Calculated properties

Task: estimate the LDA result for GaZr3 (space group P63/mmc).
Answer: V/N 19.4 A^3/atom

Q: What does Stillinger-Weber (force field) give for ordered HgSe0.8Te0.2 (space group R3m) (-1.2% uniaxial strain along [0001])?
A: The V/N is 29.1 A^3/atom.

Task: estimate the r²SCAN+rVV10 result for Ge3C (space group P3m1) (-0.8% biaxial strain in the (10-10) plane).
Answer: V/N 16.9 A^3/atom

Task: estimate the HSE06 result for NbS2 (space group P42/mnm) (at 2.5 GPa).
Answer: V/N 19.7 A^3/atom

Q: What does r²SCAN give for Mo4C2SiGe (space group P-6m2)?
A: The V/N is 13.0 A^3/atom.

Task: estimate the vdW-DF3-opt1 result for Rb2LaBiTe2S2 (space group P2/m).
Answer: V/N 34.3 A^3/atom

Q: What does MS-PBEl give for RhRuSrSi2 (space group I-4m2)?
A: The V/N is 18.1 A^3/atom.

Q: What does MACE-MPA-0 (machine-learned potential) give for Au2SbSn (space group Pm)?
A: The V/N is 23.0 A^3/atom.